Task: estimate the r²SCAN + SOC result for BaMn₂As₂ in I4/mmm.
Answer: orbital moment per Mn atom (M ∥ c) 0.017 μB and orbital moment per Mn atom (M ∥ a) 0.014 μB